First-principles data

| crystal | space group | case | functional | remark | smallest-magnitude principal value of the ¹⁴N hyperfine tensor [MHz] | ¹⁴N principal hyperfine coupling constant (middle by magnitude) [MHz] | principal ¹⁴N hyperfine coupling constant of largest magnitude [MHz] | core-polarization correction to the ¹⁴N Fermi-contact hyperfine coupling [MHz] |
|---|---|---|---|---|---|---|---|---|
| AlN (aluminum nitride) | - | Cr incorporated on the Al sublattice, charge +1, spin 1, about C3v symmetry, nucleus: N with 1 Cr at 1.86 Å and 3 Al at 1.93 to 1.94 Å, 1.86 Å from the atom with the most spin, mean of 3 alike | HSE | - | -2.41 | -3.19 | -6.39 | 0.76 |
| cubic BN (boron nitride) | F4̄3m | Be incorporated on the B sublattice adjacent to an interstitial H atom, charge -1, spin 1/2, about C3v symmetry, nucleus: N with 4 B at 1.56 to 1.58 Å, 3.09 Å from the atom with the most spin, mean of 3 alike | HSE | this charge is never the stable one | 7.78 | 7.78 | 8.40 | 0.12 |
| β-silicon nitride | - | interstitial Rh atom, charge +2, spin 1/2, about Ci symmetry, nucleus: N with 3 Si at 1.78 to 1.80 Å and 1 Rh at 2.29 Å, 2.29 Å from the atom with the most spin, mean of 2 alike, the lower in isotropic coupling's size of 2 such | HSE | - | 2.53 | 2.57 | 4.10 | -0.13 |